First-principles data

FeCoPtNi (space group Pmmm), +1.5% uniaxial strain along [010], other dimensions held / EAM (force field) / energy relative to the unstrained structure 1.769 meV/atom / uniaxial stress (+ tensile, − compressive) 3.182 GPa
Co2LaAs2 (space group I4/mmm, tetragonal), +1.5% equibiaxial strain in (001) / PBEsol / electronic DOS g(E_F) 0.448 states/eV per atom / spin polarization ratio near the Fermi energy -0.65 % / largest single-site spin moment (m_max) 0.824 μ_B / energy relative to the unstrained structure 3.833 meV/atom / mean biaxial stress (tension positive) 2.755 GPa
TiZrHfS6 (space group R3, rhombohedral), keeping the HfZrTiSe6 lattice / PBE+D3(BJ) / mean nearest-neighbour distance 2.492 angstrom / mean bond length between the S site and its 3 nearest neighbours 2.534 angstrom
NbPBr (space group P3m1) / r2SCAN / electronic DOS in a window of about ±0.2 eV centered on the Fermi energy 0.822 states/eV per atom